{"compound": "WNi2", "space_group": "P6/mmm", "method": "PBEsol", "Θ_D (elastic) [K]": 412.9}
{"compound": "NbAsO5 (niobium oxide arsenate)", "space_group": "P4/n", "system": "(100) surface plane, 6.6 Å thick", "method": "optB86b-vdW", "electron affinity (EA) [eV]": 5.26}
{"compound": "Mg6SnO8", "space_group": "Fm-3m", "system": "Cu atom occupying a Mg lattice site (Cu_Mg), sublattice concentration 1/24", "method": "r2SCAN+rVV10", "total magnetic moment per cell [μB]": 1, "maximum local spin moment [μB]": 0.694}
{"compound": "Sc2In2S (11-20)", "space_group": "R-3m", "system": "5.2 Å thick", "method": "LDA", "electronic density of states near the Fermi level (within about 0.2 eV) [states/eV per atom]": 0.954}